Simulation summary

With HSE06, we obtain for an O vacancy with added S near the interface of amorphous HfO2 on amorphous SiO2 (0.3 Å into the amorphous HfO2 from interface 1) (remark: one site in one model; a lower structure may be missing; the passivant doesn't stay bonded at the defect; includes a wider rearrangement of the stack; an unsure charge correction; not checked against measurements) an energy gain on capture of a free S atom (positive if bound), Fermi level at the a-HfO2 valence band maximum of 8.31 eV.
Calculations on V_O + S near the interface of a-Al2O3 on a-InGaZn4O7 (0.2 Å into the amorphous Al2O3 from interface 1) with HISS (remark: one site in one model; a nearby site is lower; a lower state of another sort isn't counted; a lower structure may be missing; the passivant doesn't stay bonded at the defect; includes a wider rearrangement of the stack; not checked against measurements) yield an energy gain on capture of a free S atom (positive if bound), Fermi level at the a-InGaZn4O7 valence band maximum of 10.11 eV and a binding energy with respect to atomic S (positive = exothermic binding) at EF = EV + Eg/2 of amorphous InGaZn4O7 of 3.32 eV.
Calculations on a Si dangling bond (backed by two Si and one Ge, a centre of the Pb family) with added S near the interface of SiO2 on Si0.75Ge0.25(001) strained to Si (0.9 Å into the Si0.75Ge0.25 from interface 1) with r²SCAN (remark: one site in one model; the site was built around H, so may be tight; a lower structure may be missing; not checked against measurements) yield a binding energy Eb referenced to an isolated S atom, positive for a bound state, with the defect charge unchanged at 0 of 3.55 eV, a binding energy Eb referenced to an isolated S atom, positive for a bound state, with the defect charge unchanged at -1 of 3.96 eV, a binding energy relative to an isolated S atom (positive if bound) with the Fermi level at the valence band maximum of Si0.75Ge0.25 of 3.62 eV, an E_bind(S) (isolated-atom reference, exothermic positive, EF at midgap of Si0.75Ge0.25) of 3.91 eV and a binding energy with respect to free atomic sulfur for a Fermi level at the Si0.75Ge0.25 conduction-band edge (positive means favourable) of 3.96 eV.
With HSE06, we obtain for a regular Si-Si bond with added S near the interface of SiO2 on Si(001) (0.2 Å into the amorphous SiO2 from interface 2) (remark: one site in one model; includes a wider rearrangement of the stack; not checked against measurements) a binding energy Eb referenced to an isolated S atom, positive for a bound state, with the defect charge unchanged at 0 of 2.32 eV, an energy required to remove S as a free atom with EF at the top of the Si valence band of 2.32 eV, a dissociation energy to release a free S atom with the Fermi level at midgap of Si (positive if bound) of 2.32 eV and a binding energy referenced to a single S atom in vacuum (n-type limit with EF at the Si CBM, positive for exothermic binding) of 2.32 eV.
With HSE06, we obtain for the nitrogen-vacancy–sulfur complex near the interface of SiO2-capped polar GaN (1.3 Å into the GaN from interface 1, the Ga face, (0001), of GaN against SiO2) (remark: one site in one model; the defect moves or rebonds away from this site; includes a wider rearrangement of the stack; a lower state of another sort isn't counted; its rebonding leaves an atom further out short of a bond; not checked against measurements) a binding energy relative to an isolated S atom (positive if bound) with the Fermi level at the valence band maximum of GaN of 1.49 eV and an E_bind(S) (isolated-atom reference, exothermic positive, EF at midgap of GaN) of 4.70 eV.
Calculations on a Ga dangling bond with N_3 back-bonding and an added S, near the Si3N4/GaN interface on the polar faces (0.6 Å into the GaN from interface 1, the Ga face, (0001), of GaN against Si3N4) with HISS (remark: one site in one model; the site was built around H, so may be tight; a lower structure may be missing; the passivant also bonds to other atoms; not checked against measurements) yield a binding energy Eb referenced to an isolated S atom, positive for a bound state, with the defect charge unchanged at 0 of 2.72 eV and a binding energy relative to an isolated S atom (positive if bound) with the Fermi level at the valence band maximum of GaN of 3.60 eV.